LDA+SOC gives WMoS3Se [P3m1] (-1.5% uniaxial strain along [0001]) a computed smallest direct gap of 0.915 eV.